Computed values

Crystal & Space group & Theory & Remark & Mixing energy relative to Ga2VPO8 and Ga2NbPO8 in the P-4 structure [meV per atom] \\
\hline
Ga4NbVP2O16 & I-4 & revTPSS & doubtful: it includes the strain energy of another functional's geometry & -0.099 \\